First-principles data

We ran r²SCAN+rVV10 on rescaled rev-vdW-DF2 geometries on Zn in place of one Al atom 4.2 Å below the Al/Ni-terminated NiAl(110) surface (remark: the same calculation in rev-vdW-DF2 missed its lab check on pure metals) and found that its substitutional energy of Zn at the Al site (μ_Zn and μ_Al from the pure solids) is 0.82 eV.